Simulation summary

N-decorated O vacancy near the interface of amorphous SiO$_2$ on amorphous InGaZnO$_4$, in the amorphous InGaZnO$_4$, 3.1 Å away from interface 2; HSE (remark: one site in one model; a metastable level; the glass itself may hold the carrier; this method missed its lab check); trap energy E$_T$ − E$_V$ for the +1/0 transition, with respect to the a-InGaZnO$_4$ valence band: 1.74 eV; trap energy E$_T$ − E$_V$ for the 0/-1 transition, with respect to the a-InGaZnO$_4$ valence band: 1.86 eV